DFT results

r2SCAN+rVV10 run on Tl9SmTe6 [I4/m], (301) surface (remark: perhaps lowered by a distortion) finished: surface energy = 0.38 J/m2